Crystal; Space group; Case; Functional; Remark; Result
the gas-phase ion-pair formation e⁻ + HfCl3(NHtBu) → HfCl2(NHtBu)⁺ (rearranged) + Cl⁻ + e⁻; -; -; r²SCAN-D4//ωB97X-D3(BJ); not checked against measurements; 0 K thermochemical limit for the reaction 8.13 eV
low-density a-InGaZnO4 model with ρ = 5.53 g·cm⁻³; -; "In atom (neighbours O at 2.03, 2.14, 2.14 and 2.27 Å; H at 1.87 Å; nearest metal Zn at 3.19 Å; 1.87 Å from the defect) at an O vacancy holding one H (charge 0; as H on metal; the missing O was bonded to 2 In and 1 Zn; nearest metals Zn at 1.9 Å, In at 2.2 Å, In at 2.2 Å, In at 3.2 Å and Zn at 3.2 Å)"; HSE06 on r²SCAN geometries; "not checked against measurements; a learned potential made the glass; it may ionize in a larger cell; this method's Ga and In couplings were 30 to 70% too small in two measured radicals; the isotropic part lacks core polarization; this form is never the stable one in HSE06"; "isotropic hyperfine constant A_iso of ¹¹⁵In 163 MHz; smallest-magnitude eigenvalue of the In-115 hyperfine matrix 152 MHz; ¹¹⁵In hyperfine coupling tensor principal component (intermediate in magnitude) 153 MHz; ¹¹⁵In hyperfine coupling tensor principal component (largest in magnitude) 184 MHz"
Nb; Im-3m; Cd on Nb's site at the top of the slip by 1/2[1-11] on (110); RPBE on r²SCAN geometries; not checked against measurements; ΔE_seg (site adjacent to the fault plane, nearest position, negative = segregation favored) 0.046 eV
wurtzite CdS; P63mc; H_S; DD-RSH-CAM; this method missed its lab check; "highest stable defect charge state 1 e; minimum stable charge state -1 e"
the reaction HCl* → Cl* + H* on Ir(111); -; -; rev-vdW-DF2; not checked against measurements; reaction energy with each species adsorbed separately -1.17 eV
gas-phase ion-pair formation e⁻ + GeMe(NH2)3 → GeMe(NH2)2⁺ + NH2⁻ + e⁻; -; -; CCSD(T)//ωB97X-D3(BJ); not checked against measurements; 0 K thermochemical limit for the reaction 8.98 eV
hydrogen interstitial near the heterointerface of an amorphous HfO2 film on amorphous In3GaZn2O8; -; 0.8 Å into the amorphous In3GaZn2O8 from interface 2, bonded to 1 O at charge +1, bonded to 1 In at charge -1; r2SCAN; "one site in one model; one charge is only metastable; the same calculation in HSE06 missed its lab check"; Et − Ev (+1/-1), a-In3GaZn2O8 2.66 eV
surface reaction TaBr5(ads) + AlCl2(ads) → TaBr4(ads) + AlBrCl2(ads) on Al-terminated Al3Ta(110); -; -; rev-vdW-DF2; this method puts whole depositions too far uphill; reaction energy with each species adsorbed separately -1.61 eV
TiC; Fm-3m; Zn_C, rich limits set by the pure elements or spontaneous vacancies, ignoring other compounds; optB86b-vdW on r²SCAN geometries; not checked against measurements; "E_sol(Zn), Ti-rich, μ_Zn = E_bulk(Zn) 2.50 eV; E_sol(Zn), C-rich, μ_Zn = E_bulk(Zn) 3.36 eV"
aqueous-phase Si–Ge bond scission in the SiGe model cluster SiH2(GeH3)-GeH3 by H2O with the assistance of ethylenediamine (EDA); -; 3 further explicit waters, etchant at 1 mol/L, associative path; LC-ωPBE-D3(BJ)/SMD//B3LYP-D4; "this method missed its lab check; no saddle was found, so a constrained structure stands in for it"; free energy of the second transition state (Si–Ge bond breaking) relative to the isolated reactants at 25 °C 73.6 kJ/mol
a-Si3N4 with 4.3 NH2/nm² and 4.3 NH/nm²; -; "RuO4 adsorbed on a full inhibitor layer of 2,2,6,6-tetramethyl-3,5-heptanedione (enol) (bound by Hthd + NH2* → C11H19O2* + NH3; 1.7 per nm²), less one molecule per cell,, 1.16 nm² cell"; r²SCAN+rVV10; "not checked against measurements; one patch of a glass that a learned potential made; the reference layer relaxed to a lower form; the slab has a lower form"; molecular adsorption energy (negative if bound) -0.78 eV
CH3O overlayer on Mo(321); -; 1.11 nm² cell; rev-vdW-DF2; "the surface itself rearranges; a forced packing, past saturation"; average formation energy per adsorbate at a coverage of 16.2 nm⁻², relative to gas-phase CH4, H2O and H2 1.03 eV